Simulation summary

compound; symmetry; system; method; remark; result
Zr11N12(0001) surface; R-3m, #166; -; r2SCAN meta-GGA; -; workfunction 6.48 eV
Li6PbZnF12; R-3; -; HSE06 hybrid DFT; -; "calculated minimum direct band gap 4.55 eV; calculated band gap in the presence of spin-orbit coupling 4.44 eV"
Ba3Ta6Si4O26; P-62m, #189; -; r2SCAN meta-GGA; -; formation energy per atom -3.23 eV/atom
In2Cr3O12; P213; -; r2SCAN meta-GGA; -; "mass per unit volume 3.20 g/cm³; energy relative to competing phases 5 meV atom⁻¹; atomization energy per atom 4.69 eV/atom"
Ba2ThTiO6; R-3; -; HSE06 hybrid DFT; -; "calculated minimum direct band gap 4.62 eV; calculated band gap in the presence of spin-orbit coupling 4.24 eV"
NbMnCo3Si(11-23) surface; R3m, #160; -; r2SCAN meta-GGA; -; specific surface energy 2.49 J m⁻²
PrAlO3; R-3c, #167; -; r2SCAN meta-GGA; -; mass per unit volume 6.67 g/cm³
Mn2Ni3Si; P63/mmc; (10-12) surface; r2SCAN meta-GGA; -; specific surface energy 2.13 J m⁻²
Na2ZrGe2O7(1-10) surface; P-1, #2; -; r²SCAN+rVV10; -; specific surface energy 0.93 J m⁻²
Nb6O(010) surface; Pmma, #51; -; r2SCAN meta-GGA; -; specific surface energy 2.20 J m⁻²
Ni5OF8; C2/m, #12; -; r²SCAN+U; -; "mass per unit volume 4.87 g/cm³; energy relative to competing phases 50 meV atom⁻¹"
MgCd7Te8; F-43m; -; r²SCAN+rVV10; -; "mass per unit volume 5.52 g/cm³; energy relative to competing phases 1 meV atom⁻¹; atomization energy per atom 2.53 eV/atom"
InHf4S8(0001) surface; R-3m, #166; -; r2SCAN meta-GGA; -; specific surface energy 0.06 J m⁻²
NaSr3SbO6(01-12) surface; R-3c, #167; -; r2SCAN meta-GGA; -; specific surface energy 1.15 J m⁻²
Al3SbTe3; C2221; -; HSE06 hybrid DFT; -; calculated electronic band gap 1.89 eV
Be4TeSe3; Pmn21; -; r²SCAN+rVV10; -; "modulus of rigidity 52 GPa; Young modulus 127 GPa"
Cu(N2)(AsF6); P21/c, #14; -; r²SCAN+rVV10; -; "modulus of rigidity 8 GPa; Young modulus 21 GPa"
Sb4As2Se3(001) surface; C2/m, #12; -; r²SCAN+rVV10; perhaps lowered by a distortion; specific surface energy 0.27 J m⁻²
Li8HgCd3S8; Cmm2; -; HSE06 hybrid DFT; -; calculated electronic band gap 2.76 eV
Ca4SbSe3; Immm; -; r²SCAN+rVV10; -; volume per atom 27.4 Å³ per atom
La4SiTe3; Cmmm; -; r2SCAN meta-GGA; -; "modulus of rigidity 31 GPa; Young modulus 78 GPa"
cubic Ti2C; -; -; r2SCAN meta-GGA; -; "mass per unit volume 4.47 g/cm³; atomization energy per atom 6.41 eV/atom; density of states at the Fermi level 0.376 per eV per atom"
LiAgF4(010) surface; C2/c, #15; -; HSE06, as a correction to r²SCAN+rVV10; -; "HSE06 ionization potential 10.26 eV; EA (HSE06, most stable surface) 6.94 eV"
AuAl31Sn16Te16; P2; -; HSEsol; -; volume per atom 29.5 Å³ per atom
Sc2GeO5; Pnnm; elements: metals; HSE06 hybrid DFT; -; formation energy of the most stable exchange antisite pair 1.40 eV
Rb2GdScO4; P-31m, #162; -; r²SCAN+rVV10; the magnetic order is undecided; "largest site-resolved magnetic moment 6.86 μ_B; saturation magnetization 0.21 T; lowest energy among non-FM spin configurations, referenced to FM -2 meV per magnetic atom"
Na23Sb7S31; C2, #5; -; r2SCAN meta-GGA; -; formation energy per atom -0.92 eV/atom
NaBaSr2CuSc2O5Te2; Cmme, #67; -; r2SCAN meta-GGA; -; formation energy per atom -2.64 eV/atom
La4ZnO4TeSe2(001) surface; I-4m2, #119; -; r2SCAN meta-GGA; -; ionization potential (IP) 6.14 eV
ZnMo2O7; P21/c, #14; neutral O vacancy, O-rich conditions; r2SCAN meta-GGA; -; energy of formation 3.76 eV
Gd2Ge2O7; P41212, #92; -; r2SCAN meta-GGA; the magnetic order is undecided; net magnetic moment μ 0.00 Bohr magnetons per atom
ReTc3; P63/mmc, #194; -; r2SCAN meta-GGA; -; volume per atom 14.3 Å³ per atom